First-principles data

crystal; symmetry; method; result
Rb₃PuBr₆; P2₁/c; r2SCAN+U; Pu magnetic moment 4.81 μB
V₄Cr₃Co; Pmmm; r2SCAN; Co magnetic moment 1.34 μB
Ti₃VAl₂; Cmmm; r2SCAN; V magnetic moment 1.23 μB
Li₇CmO₆; P1; r2SCAN; magnetic moment per Cm site 4.97 μB
Zr₂TiZnN; P4/mmm; r2SCAN; "Zr magnetic moment 0.05 μB; Ti magnetic moment 0.38 μB"
Hf₂VAl; P4/mmm; r2SCAN; "Hf magnetic moment -0.04 μB; V magnetic moment 1.82 μB"
MgCrF5; C2/c; r2SCAN+U; Cr magnetic moment 2.38 μB
Ba3CmSe7; Imm2; r2SCAN+rVV10; magnetic moment per Cm site 6.71 μB
Sr4Th3UN8; R-3m; r2SCAN; U magnetic moment 1.04 μB
Ti₄NbFe; C2/m; r2SCAN; "Nb magnetic moment 0.09 μB; Fe magnetic moment -1.07 μB"
Ti₂VFe₃; P4/mmm; r2SCAN; "Ti magnetic moment -0.83 μB; V magnetic moment -1.51 μB"
Ti4ZnAlO2; P-6m2; r2SCAN; "Zn magnetic moment 0.03 μB; O magnetic moment 0.03 μB"
VRhAl₅; P4/mmm; r2SCAN; V magnetic moment 1.86 μB
Cs₂VI₄Br₂; P-1; r2SCAN+U+rVV10; "V magnetic moment 1.19 μB; Br magnetic moment -0.06 μB"
Tl₂SrMnF₆; Pmmn; r2SCAN+U; Mn magnetic moment 4.23 μB
Cs₂TlTiBr₆; P-1; r2SCAN+U+rVV10; Ti magnetic moment 0.89 μB